## intermetallic Zr₂IrRu₃ [R3̄m, #166], (0001) biaxial strain, ε = -0.75%
PET-OMAD-S (machine-learned potential) results
E(ε) − E(0): 2.223 meV/atom
⟨σ∥⟩ (tension positive): -2.967 GPa

## RuPd5 [C2/m], +1.6% uniaxial strain along [100], other dimensions held
MACE-MPA-0 (machine-learned potential) results
E(ε) − E(0): 3.085 meV/atom
stress along the uniaxial loading direction (positive for tension): 3.980 GPa

## tetradymite-type Sb₂SeTe₂ [R3̄m, #166], (112̄0) biaxial strain, ε = -1%
SCAN+rVV10 results
E(ε) − E(0): 1.456 meV/atom
⟨σ∥⟩ (tension positive): -0.733 GPa

## scandium oxide (Sc₂O₃) [C2/m, #12], under +3.6% shear between [001] and [010]
PET-OMAD-S (machine-learned potential) results
E(ε) − E(0): 3.279 meV/atom
σ_shear: 2.470 GPa

## As₂SSe₂ [R3̄m, #166], ε_[112̄0] = +2.4%, uniaxial
rev-vdW-DF2 results
E(ε) − E(0): 3.730 meV/atom
stress along the uniaxial loading direction (positive for tension): 2.249 GPa

## Hg3Zn2Se5 [Cm], +2% uniaxial strain along [100]
vdW-DF2 results
E(ε) − E(0): 1.752 meV/atom
stress along the uniaxial loading direction (positive for tension): 0.960 GPa

## indium gallium arsenide (In₃Ga₂As₅) [C2, #5], (100) biaxial strain, ε = +1.2%
PBEsol results
E(ε) − E(0): 1.933 meV/atom
⟨σ∥⟩ (tension positive): 1.097 GPa

## potassium cobalt fluoride (KCoF₃) [P4/mmm, #123], under uniaxial strain of +1.5% in the [001] direction, other dimensions fixed
SevenNet-l3i5 (machine-learned potential) results
E(ε) − E(0): 0.993 meV/atom
stress along the uniaxial loading direction (positive for tension): 1.494 GPa

## Al₂CuIr₂MnZr₂ [Fmm2, #42], (100) biaxial strain, ε = +2.25%
MACE-MPA-0 (machine-learned potential) results
E(ε) − E(0): 10.93 meV/atom
⟨σ∥⟩ (tension positive): 4.684 GPa

## intermetallic Sc₃Ru₂Ga [P4/mmm, #123], (001) biaxial strain, ε = +1%
MACE-MPA-0 (machine-learned potential) results
E(ε) − E(0): 2.391 meV/atom
⟨σ∥⟩ (tension positive): 2.179 GPa

## gallium aluminum selenide (GaAlSe₂) [I4/mcm, #140], (001) biaxial strain, ε = +1%
rSCAN results
E(ε) − E(0): 0.786 meV/atom
⟨σ∥⟩ (tension positive): 0.607 GPa

## antiperovskite SnCa₃O [Pm3̄m, #221], under uniaxial strain of +1.5% in the [111] direction, other dimensions fixed
PBEsol results
E(ε) − E(0): 1.842 meV/atom
stress along the uniaxial loading direction (positive for tension): 1.911 GPa

## intermetallic V₅Co [Cmmm, #65], +1.5% biaxial strain in (001), no Poisson relaxation
MEAM (force field) results
E(ε) − E(0): 6.374 meV/atom
⟨σ∥⟩ (tension positive): 5.006 GPa

## technetium copper fluoride (TcCuF₆) [R3̄, #148], (0001) biaxial strain, ε = -1.5%
SevenNet-0 (machine-learned potential) results
E(ε) − E(0): 0.358 meV/atom
⟨σ∥⟩ (tension positive): -0.230 GPa

## praseodymium titanium germanide (PrTiGe) [P4/nmm, #129], (100) biaxial strain, ε = +1.6%
SevenNet-l3i5 (machine-learned potential) results
E(ε) − E(0): 3.355 meV/atom
⟨σ∥⟩ (tension positive): 1.448 GPa

## Pt2Al [Pmma], -3% biaxial strain in the (100) plane
MEAM (force field) results
E(ε) − E(0): 28.59 meV/atom
⟨σ∥⟩ (tension positive): -10.43 GPa

## CdPbSTe [R3m, #160], (0001) biaxial strain, ε = +3%
r²SCAN results
E(ε) − E(0): 12.16 meV/atom
⟨σ∥⟩ (tension positive): 2.394 GPa

## IrCo2Ni8 [C2/m], -3% uniaxial strain along [010]
PET-OMat-S (machine-learned potential) results
E(ε) − E(0): 4.660 meV/atom
stress along the uniaxial loading direction (positive for tension): -4.263 GPa

## HgB₂GeO₆ [R3̄, #148], (112̄0) biaxial strain, ε = -2.25%
PET-OMAD-S (machine-learned potential) results
E(ε) − E(0): 8.057 meV/atom
⟨σ∥⟩ (tension positive): -6.002 GPa

## SnZnAgNaS₄ [I4̄, #82], +3% biaxial strain in (100), no Poisson relaxation
PET-OMAD-S (machine-learned potential) results
E(ε) − E(0): 13.21 meV/atom
⟨σ∥⟩ (tension positive): 2.850 GPa

## ZrTiSe2H2Br2 [R3m], -2.25% biaxial strain in the (0001) plane, other dimensions held
PET-OMat-S+D3(BJ) (machine-learned potential) results
E(ε) − E(0): 11.87 meV/atom
⟨σ∥⟩ (tension positive): -5.142 GPa

## GaIn₂AlP₃Sb [Pm, #6], +1.6% biaxial strain in (001), no Poisson relaxation
SevenNet-l3i5 (machine-learned potential) results
E(ε) − E(0): 5.708 meV/atom
⟨σ∥⟩ (tension positive): 2.150 GPa

## intermetallic AgZn₅ [Cmmm, #65], ε_[010] = -1.5%, uniaxial
MACE-MPA-0 (machine-learned potential) results
E(ε) − E(0): 0.622 meV/atom
stress along the uniaxial loading direction (positive for tension): -0.849 GPa

## VPt3 [Pm-3m], +2% biaxial strain in the (001) plane
CHGNet 0.3.0 (machine-learned potential) results
E(ε) − E(0): 3.970 meV/atom
⟨σ∥⟩ (tension positive): 2.026 GPa

## LaLiCdAs2 [P3m1], +0.75% biaxial strain in the (0001) plane
PET-OMAD-S (machine-learned potential) results
E(ε) − E(0): 0.843 meV/atom
⟨σ∥⟩ (tension positive): 0.734 GPa

## copper oxide (CuO) [P4₂/mmc, #131], (110) biaxial strain, ε = +2.25%
PET-OMAD-S (machine-learned potential) results
E(ε) − E(0): 3.638 meV/atom
⟨σ∥⟩ (tension positive): 2.437 GPa

## scandium telluride (Sc₂Te₃) [Fddd, #70], +1.5% biaxial strain in (100), no Poisson relaxation
MACE-MPA-0 (machine-learned potential) results
E(ε) − E(0): 3.240 meV/atom
⟨σ∥⟩ (tension positive): 1.090 GPa

## Zr₃PtS₆Se₂ [R3̄m, #166], ε_[0001] = -1.6%, uniaxial
GFN1-xTB (tight binding) results
E(ε) − E(0): 0.611 meV/atom
stress along the uniaxial loading direction (positive for tension): -0.522 GPa

## lead sulfide (PbS) [Amm2, #38], +1.5% biaxial strain in (001), no Poisson relaxation
PET-OMAD-S (machine-learned potential) results
remark: doubtful: it relaxed to a cell whose proportions differ from the given one's by over 8%
E(ε) − E(0): 1.511 meV/atom
⟨σ∥⟩ (tension positive): 0.537 GPa

## InAl5P3Sb3 [P3m1], +0.8% biaxial strain in the (0001) plane
r²SCAN results
E(ε) − E(0): 1.357 meV/atom
⟨σ∥⟩ (tension positive): 1.076 GPa

## C₆H₄ClNO [P2₁, #4], (100) biaxial strain, ε = +2%
r2SCAN+D3(BJ) results
E(ε) − E(0): 0.493 meV/atom
⟨σ∥⟩ (tension positive): 0.300 GPa

## strontium molybdenum oxide (Sr₃MoO₆) [C2/m, #12], under uniaxial strain of -2.25% in the [010] direction, other dimensions fixed
PBEsol results
E(ε) − E(0): 4.346 meV/atom
stress along the uniaxial loading direction (positive for tension): -4.064 GPa